free-standing wz-AlN(0001) (bulk space group P6_3mc, thickness of 7 cation layers), 2×2 cell (33 Å²), OH⁻ on the +P face and H⁺ on the −P face, 3 each, 1 In-for-Al substitution(s) in the outermost cation layer at the −P surface | r2SCAN on r2SCAN+rVV10 geometries (remark: not checked against measurements) | solution energy (taking up wurtzite InN and giving off wurtzite AlN): 0.744 eV per In